According to r²SCAN, Y2PdSi3 (P6/mmm, #191) has a real permittivity ε′ at 633 nm of 7.2 and an Im(ε) at 633 nm of 24. At the r²SCAN level, rock-salt terbium arsenide shows a real permittivity ε′ at 633 nm of 7.6 and an Im(ε) at 633 nm of 10. At the r²SCAN level, tricopper antimonide (P6_3/mmc, #194) shows a real permittivity ε′ at 633 nm of -18 and an Im(ε) at 633 nm of 25. At the r²SCAN level, Sc5ZrAg4 (P4/mmm, #123) shows a real permittivity ε′ at 633 nm of -2.9 and an Im(ε) at 633 nm of 9.7. According to r²SCAN, Y9In3C2 (P-3m1) has a real permittivity ε′ at 633 nm of 4.5 and an Im(ε) at 633 nm of 17. According to r2SCAN+rVV10, 1T-palladium ditelluride has a real permittivity ε′ at 633 nm of -24 and an Im(ε) at 633 nm of 22. At the r²SCAN level, Sc3RuIn (Fmmm) shows a real permittivity ε′ at 633 nm of 2.4 and an Im(ε) at 633 nm of 20. At the r²SCAN level, WCoPt2 (I4/mmm, #139) shows a real permittivity ε′ at 633 nm of 9.3 and an Im(ε) at 633 nm of 31. At the r²SCAN level, Rh2MnAl (Fm-3m, #225) shows a real permittivity ε′ at 633 nm of 2.3 and an Im(ε) at 633 nm of 19. According to r²SCAN, Ti2RhGe2 (C2/m, #12) has a real permittivity ε′ at 633 nm of 1.7 and an Im(ε) at 633 nm of 21. According to r²SCAN, TiCrAs (P-62m) has a real permittivity ε′ at 633 nm of 5.5 and an Im(ε) at 633 nm of 27. According to r²SCAN, Zr3TaRu4 (Pmmm, #47) has a real permittivity ε′ at 633 nm of 8.2 and an Im(ε) at 633 nm of 22. At the r²SCAN level, TaMnNiPt (Pmmm, #47) shows a real permittivity ε′ at 633 nm of 8.0 and an Im(ε) at 633 nm of 29. According to r²SCAN, YGa (Pm-3m) has a real permittivity ε′ at 633 nm of -3.1 and an Im(ε) at 633 nm of 31. At the r²SCAN level, LaGaGe2 (P4/mmm, #123) shows a real permittivity ε′ at 633 nm of -23 and an Im(ε) at 633 nm of 20. At the r²SCAN level, Ag5Zn2Ga2 (P-1, #2) shows a real permittivity ε′ at 633 nm of -22 and an Im(ε) at 633 nm of 19.